DFT results

Crystal	Case	Theory	Remark	Result
the gas-phase dissociative electron attachment e⁻ + SiH3(iPr) → SiH3⁻ + iPr	-	CCSD(T)//ωB97X-D3(BJ)	not checked against measurements	thermochemical threshold energy at 0 K 2.06 eV
interstitial O in amorphous In-Zn-O with an In/Zn atomic ratio of 1/2	at a site where it rests at charge 0 as a peroxide ion, with O bonded to Zn at 1.97 Å, Zn at 2.08 Å, and O bonded to In at 2.13 Å, In at 2.23 Å, Zn at 2.42 Å, Fermi level at the conduction band minimum, against ½O2	HSE06 (relaxed in HSE06)	a learned potential made the glass; not checked against measurements, and a related check on crystals missed; one site in one model	formation energy (charge 0) 1.14 eV; formation energy (charge -1) 0.91 eV; formation energy (charge -2) 0.29 eV